Computed values

Calculations on the (100) surface of Sr2In3 (space group Fdd2) (5.6 Å film) with r2SCAN meta-GGA yield an average DOS within approximately ±0.2 eV of the Fermi level of 0.718 states/eV per atom.